Calculated properties

formula; case; functional; remark; result
Ta-for-Hf substitution in amorphous Hf41Si11N48; mean over sites; PBEsol on r2SCAN geometries; "not checked against measurements; a learned potential made the glass; the electronic state varies in some hops; sites were chosen for an easy hop of the host's atom"; "barrier to jump into a neighbouring Hf vacancy 1.93 eV; vacancy-hop activation energy relative to Hf self-diffusion (migration barrier difference minus binding energy) 0.26 eV"
Ge-for-Hf substitution in amorphous Hf41Si11N48; mean over sites; RPBE on r2SCAN geometries; "not checked against measurements; a learned potential made the glass; some hops end in hardly any well; sites were chosen for an easy hop of the host's atom"; barrier to jump into a neighbouring Hf vacancy 0.60 eV